DFT results

| crystal | symmetry | case | method | remark | result |
|---|---|---|---|---|---|
| alpha-quartz SiO2 | - | (P_Si–V_O) defect complex, charge 0, spin 1/2, about C1 symmetry, nucleus: O with 2 Si at 1.62 to 1.64 Å, 1.64 Å from the atom with the most spin | hybrid DFT (HSE06) | - | spin-up minus spin-down p occupation in the atom's PAW sphere 0.013 electrons |
| ZnInGaO4 | R3m | H_O, direction-averaged, ordered crystal model, O site in a 1 Ga/3 Zn coordination shell, defect charge q = +1, N_def = 1×10^20 cm^-3, phonon-electron scattering omitted | PBEsol (partly with r2SCAN force constants) + T-matrix and Boltzmann transport | the same calculation in r2SCAN missed its lab check on dopants that give free carriers; the real, disordered material conducts heat much less well | κ_lat at 300 K with the defects modeled as pure mass disorder 23.1 W m-1 K-1 |
| Si | - | Pt_Si, total magnetic moment 0 μB for q = +2 and 1 μB for q = +1 | HISS | such values missed their lab check | Franck–Condon relaxation energy in charge state +2 after a vertical transition from charge state +1 0.15 eV; electron–phonon coupling strength (Huang–Rhys factor) in charge state +2, from the geometry of charge state +1 9.2; ħω_eff, charge state q = +2, along the +2/+1 configuration coordinate 16 meV; Franck–Condon relaxation energy in charge state +1 after a vertical transition from charge state +2 0.16 eV; electron–phonon coupling strength (Huang–Rhys factor) in charge state +1, from the geometry of charge state +2 9.5; ħω_eff, charge state q = +1, along the +2/+1 configuration coordinate 16 meV |
| Al on N's site in a stack of amorphous HfO2 between TiN(001) electrodes with 5.2 more O per nm² | - | 0.7 Å from the electrode's outer plane at interface 1, at a site bonded to 1 Hf + 5 Ti, 8.6×10¹³ per cm² | DFT (PBEsol) | one site in one model; the defect moves or rebonds away from this site; includes another atom's leaving its site; includes a wider rearrangement of the stack; only its sign was checked against measurements | electron barrier shift (positive for an increase in effective work function) -0.52 eV |
| reaction TiCpCl3* → Ti(cyclo[CCHCHCHCH])Cl3* + H* on Si-terminated TiSi(210) (axes b < c < a) | - | - | harmonic transition-state theory on r2SCAN+rVV10//rev-vdW-DF2 | the same calculation in rev-vdW-DF2 missed its lab check on barriers; the barrier may be too low, as DFT didn't follow the whole path | log10 of the forward rate coefficient in s⁻¹ at 200 °C 2.5; log10 of the forward rate coefficient in s⁻¹ at 300 °C 4.3; log10 of the forward rate coefficient in s⁻¹ at 400 °C 5.6; log10 of the fraction of gas-phase collisions with the surface that lead to reaction at 300 °C 0.0 |
| monoclinic HfO2 | - | C_Hf, direction-averaged, neutral vacancy-interstitial-type complex with carbon off-center, concentration 1x10^20 cm^-3 | r2SCAN + T-matrix and Boltzmann transport | this method missed its lab check; the host's anharmonic force constants fit less well than usual | phonon thermal conductivity at 300 K with mean free paths limited to 20 nm by boundary scattering 4.29 W m-1 K-1; phonon thermal conductivity at 300 K with mean free paths limited to 100 nm by boundary scattering 6.14 W m-1 K-1; phonon thermal conductivity at 300 K with mean free paths limited to 1000 nm by boundary scattering 8.32 W m-1 K-1 |
| RuO4 adsorbed on the Ru(0001) surface precovered with 7.9 × 10^14 CO/cm² | - | A = 1.02 nm² | r2SCAN+rVV10//rev-vdW-DF2 | the same calculation in rev-vdW-DF2 missed its lab check on clean surfaces; a bond is so stretched that an adsorbate may be little more than its pieces; an adsorbed state may be short-lived; it may split as it lands; a ligand has nearly left the adsorbed molecule | ΔE_ads (negative for stable adsorption) -4.22 eV; weakening of adsorption relative to the clean surface (positive if weaker) 1.22 eV |
| perovskite BaSnO3 | - | (110) film at +2% biaxial strain, space group Cmmm, pseudocubic axes a ≤ b | PBEsol on r2SCAN+rVV10 geometries | not checked against measurements | ⟨Z*aa⟩ of O -2.41 e; mean Born effective charge Z*bb of O -2.41 e; site-averaged BEC of O along c -2.42 e |
| W | Im-3m | Sb on W's site at the 1/2⟨111⟩ edge dislocation, Burgers vector 1/2⟨111⟩, line along ⟨112⟩, glide plane (110), one defect per 7.7 Å of line | RPBE on PBEsol geometries | the same calculation in r2SCAN missed its lab check | segregation energy to the dislocation, sign chosen so that positive means attraction 1.82 eV |
| 4H-SiC | P63mc | Mg on Si's site next to Mg on Si's site, 4H polytype, charge -1, C1 but nearly Cs symmetry, atom: the defect's Mg, with 4 C as neighbours | DFT (r2SCAN) | the ground state's spin is unsure; a nearby empty level may soften the modes too much | maximum eigenvalue of the atom's 3×3 on-site Hessian block (all other atoms frozen) 13.9 eV/Å²; intermediate principal value of the onsite force-constant tensor Φii (all other atoms clamped) 11.5 eV/Å²; on-site IFC (softest axis, other atoms fixed) 10.5 eV/Å² |
| benzotriazole adsorbed on bare Mo(110) | - | 0.89 intact molecules per nm² | rev-vdW-DF2 | - | shortest interfacial C-Mo bond, adsorbate C to substrate Mo 2.20 Å |